Calculated properties

| Compound | Method | Remark | Segregation energy from its most stable site in bulk Ru (negative if bound) [eV] |
|---|---|---|---|
| Hf diffusion along the Σ7 (21-30)[0001] symmetric tilt grain boundary in hcp Ru | DFT (r2SCAN) | this method missed its lab check | -1.93 |